Computed values

Crystal	Symmetry	System	Functional	Remark	Result
aqueous conversion of [Pb(C2O4)(H2O)2] (distorted seesaw, singlet, ligand bound by 2 carboxyl O) to [Pb(C2O4)(H2O)] (trigonal pyramidal, singlet, ligand bound by 2 carboxyl O)	-	balanced by liquid water; ligand, in any protonation state: oxalate	PBE0-D3(BJ)/SMD//B3LYP-D4 with no outer waters	not checked against measurements	ΔG° at 25 °C -2.5 kJ mol⁻¹
gas-phase reaction In(OMe)3 + H2S → In(OMe)2(SH) + MeOH	-	-	ωB97M(2)//PBE0-D3(BJ)	not checked against measurements; the reactants first form a complex; the barrier from the reactants' complex may be much higher	enthalpy of activation at 298 K (one step, relative to separated reactants) -44.7 kJ mol⁻¹
rutile TiO2 with 1 Al for Ti and 1 F for O in 8 formula units	-	lowest arrangement found, (001) film at +2% biaxial strain, space group Cm	PBEsol	not checked against measurements	strain-induced energy change ΔE from the zero-stress state 22.7 meV per formula unit; average in-plane normal stress (positive in tension) 5.6 GPa
3C-gallium phosphide	-	oxygen-zinc pair (O_P–Zn_Ga), overall spin moment 0 μB when the defect charge is 0, 1 μB when it is -1	HSE06	one charge is never the lowest (negative U); such values missed their lab check	relaxation energy in charge state 0, from the equilibrium geometry of charge state -1 0.71 eV; relaxation energy in charge state -1, from the equilibrium geometry of charge state 0 0.13 eV
[Al(C5HF6O2)(H2O)4]2+ cation in aqueous media	-	octahedral, singlet, ligand bound by 2 carbonyl O; ligand, in any protonation state: hexafluoroacetylacetonate	B3LYP-D4/C-PCM with 12 explicit outer waters	-	mean bond length from Al to the ligand's carbonyl O 1.931 Å; mean Al–O(H2O) bond length 1.888 Å; number of solute–H···OH₂ hydrogen bonds to the outer waters 8; number of H-bonds accepted from outer-shell waters 1
F⁻-induced Ge–Si bond scission in the SiGe model cluster Ge(SiH3)F2-SiH3 in water	-	explicit solvation by 3 further H2O, 1 mol dm⁻³ etchant, by an associative mechanism	PBE0-D3(BJ)/SMD//B3LYP-D4	this method missed its lab check; B3LYP-D4 and ωB97M-V disagree, so the saddle may be misplaced; ωB97M-V's barriers for Ge and SiGe are far above those from measured etch rates	Gibbs free energy of activation ΔG‡ at 25 °C for the greatest climb from the reactants or any previously reached minimum 136.6 kJ mol⁻¹; per-bond log10 TST rate (rate in s⁻¹) for 1 M etchant at T = 25 °C -11.1
reaction intermediate of MoCl5 + AlI3 → MoCl4I + AlClI2 (ligand exchange, gas phase)	-	doublet, with both the old and the new bonds	r2SCAN-D4//ωB97X-D3(BJ)	not checked against measurements	ΔH(298 K) relative to separated reactants -87.3 kJ mol⁻¹
single gas-phase pair of neutral P and Zr atoms	-	lowest-lying state found, central collision (b = 0), energy in the centre-of-mass frame	scalar-relativistic LDA	not checked against measurements	classical turning point at 1000 eV 0.524 Å; classical turning point at 3000 eV 0.3511 Å
dissociation step *SiHN(CH3)2 → *N(CH3)2 + *SiH on the (110) facet of W	-	-	harmonic transition-state theory on RPBE//rev-vdW-DF2	-	log10(kf/s⁻¹) at 200 °C 12.0; log10(kf/s⁻¹) at 300 °C 12.3; log10(kf/s⁻¹) at 400 °C 12.5; log10 of the reverse reaction rate per site in s⁻¹ at unit coverages and 300 °C 7.3
Ta(NtBu)(NEt2)3 adsorbed on Ru(0001), with a quarter layer of O in hcp hollows (2×2)	-	molecular adsorption, coverage 0.57 nm⁻²	r2SCAN+rVV10	not checked against measurements	adsorption energy, negative when adsorption is favourable -2.50 eV
ZnO:Sn (P63mc, [Sn] = 1.2×10²¹ cm⁻³, 2.78% of Zn sites)	-	neutral dopants arranged periodically, fixed undoped r2SCAN cell, without spin-orbit interaction	HSE06 on r2SCAN geometries	not checked against measurements; one dopant per cell can't show mixed charge states	number of delocalized host-band carriers per dopant atom 0.00
the aqueous cleavage of the Si-O bond of Si(OH)2-O in the ring Si(OH)2O(Si(OH)2O)3 (a cluster model of SiO2) by water	-	3 further explicit waters, in pure water, associative path	ωB97M-V/C-PCM//B3LYP-D4	this method missed its lab check; in ωB97M-V/SMD it lies below a neighboring minimum, so is no barrier from that side	G(TS2) − G(separated reactants) for H transfer at 25 °C 73.8 kJ mol⁻¹; relative Gibbs energy of TS4 (Si-O bond breaking, 25 °C, separated reactants set to zero) 62.8 kJ mol⁻¹
pseudomorphic Re film on Nb(110)	-	-	r2SCAN+rVV10	-	lower principal misfit strain (positive if stretched) (against its own hcp (0001)) -2.3 %; higher principal misfit strain (positive if stretched) (against its own hcp (0001)) 19.7 %; misfit strain εm, bcc (110) reference at equal volume per atom (tensile positive) 7.0 %
a-SiOₓ (x = 1.5, Si44O66 model)	-	reaction Si-O + H2O → Si-OH + H-O of one molecule with one Si-O bond, one typical bond, r = 1.63 Å, θ(Si–O–Si) = 156°, nearest neighbors of attacked Si: 4 O, of leaving O: 2 Si	transition-state theory on r2SCAN+rVV10	not checked against measurements; the glass is a bond-switching model; no tunnelling or back reaction	common logarithm of the preexponential factor A in s⁻¹ (T = 25 °C, zero-point contribution included) 12.9; common logarithm of the rate constant in s⁻¹ at T = 400 °C, given a molecule neighboring the bond -1.3; lg r at 400 °C (reaction frequency r per bond in s⁻¹, gas uptake equilibrated at 1 bar) -5.1; common logarithm of the preexponential factor A in s⁻¹ (T = 400 °C, zero-point contribution included) 11.9; common logarithm of the rate constant in s⁻¹ at T = 900 °C, given a molecule neighboring the bond 4.0; lg r at 900 °C (reaction frequency r per bond in s⁻¹, gas uptake equilibrated at 1 bar) -0.8
single gas-phase pair of neutral Na and Au atoms	-	ΔE = E_pair − ΣE_atom, lowest electronic state identified	scalar-relativistic ωB97M-V	not checked against measurements	interaction potential at an internuclear distance of 1.2 Å 44.54 eV; interaction potential at an internuclear distance of 1.3 Å 28.72 eV; interaction potential at an internuclear distance of 1.4 Å 18.31 eV; interaction potential at an internuclear distance of 1.5 Å 11.49 eV; interaction potential at an internuclear distance of 1.6 Å 6.951 eV; interaction potential at an internuclear distance of 1.8 Å 1.809 eV
elementary step Al(CH3)ClI* → Al(CH3)I* + Cl* at the Al/Sc-terminated (111) surface of Al3Sc	-	-	r2SCAN+rVV10//rev-vdW-DF2	the same calculation in rev-vdW-DF2 missed its lab check	forward barrier Ea,fwd, referenced to the adsorbed reactant 0.38 eV; transition-state level on the energy profile, with the gas-phase reactant as zero -1.77 eV
gaseous SiCl(NHMe)⁺	-	doublet, cation of: chloro(methylamido)silicon	ωB97X-D3(BJ)	-	zero-point vibrational energy 1.565 eV; lowest harmonic vibrational frequency 135 cm^-1; highest ν_harm 3572 cm^-1
F_O in amorphous In-Ga oxide (In:Ga = 3:1)	-	site average	r2SCAN	a learned potential made the glass; not checked against measurements; the sites that gave a value needn't be typical	energy of reaction of ½F2 with the oxygen vacancy of charge 0 to give a filled site of charge +1 (Fermi level at the bottom of the conduction band, negative if energetically favourable) -4.96 eV
alpha-Al2O3	R-3c	Hf on Al's site, charge 0, spin 1/2, about C3 symmetry, nucleus: Al with 6 O at 1.85 to 1.99 Å, 5.02 Å from the atom with the most spin, mean of 3 alike	HSE06	the isotropic part lacks core polarization	²⁷Al Fermi contact coupling A_iso 4.07 MHz; ²⁷Al anisotropic hyperfine constant b (A∥ = a + 2b) 0.33 MHz
OSiO adsorbed on Si-terminated tetragonal WSi2(112)	-	-	r2SCAN+rVV10//rev-vdW-DF2	the same calculation in rev-vdW-DF2 missed its lab check; the surface itself rearranges	formation energy w.r.t. H2O(g) + SiH4(g) + H2(g) -2.91 eV
N atom transfer from adsorbed CH3N to the Al-terminated θ-CuAl2(001) surface, leaving CH3*	-	-	rev-vdW-DF2	not checked against measurements	ΔE of reaction with adsorbates at infinite separation -0.11 eV
a-SiO2 (4.1 OH/nm²)	-	reaction Mo(CO)6 → Mo(CO)5* + CO at a full inhibitor layer of 1,3-dimethylimidazol-2-ylidene (bound by IMe + H* → C5H9N2*; 0.7 per nm²), cell footprint 1.45 nm², gas pressure set to 10 Pa	transition-state theory on rev-vdW-DF2//r2SCAN+rVV10	not checked against measurements; an unconfirmed saddle; one patch of a glass that a learned potential made; the slab has a lower form; with estimated vibrations	log10 of the net rate per site in s⁻¹ at 150 °C, ignoring competing reactions -7.7; log10 of the net rate per site in s⁻¹ at 250 °C, ignoring competing reactions -6.3; log10 of the net rate per site in s⁻¹ at 350 °C, ignoring competing reactions -5.2
GaEt3 adsorbed on fluorinated monoclinic HfO2(-111), with 18.3 F per nm²	-	molecular adsorption, coverage 0.76 nm⁻²	r2SCAN+rVV10	the surface is metastable, as it has a lower form	shortest Ga-F bond length between adsorbate and surface 2.33 Å; maximum adsorption-induced Ga–C bond length change 0.013 Å
an isolated pair of neutral Ge and Tc atoms	-	lowest electronic state found, relative to the separate atoms	scalar-relativistic CCSD(T)	not checked against measurements	interaction potential at an internuclear distance of 1 Å 150.9 eV; interaction potential at an internuclear distance of 1.1 Å 96.51 eV; interaction potential at an internuclear distance of 1.3 Å 39.31 eV; interaction potential at an internuclear distance of 1.4 Å 24.13 eV; interaction potential at an internuclear distance of 1.5 Å 14.31 eV; interaction potential at an internuclear distance of 1.6 Å 7.635 eV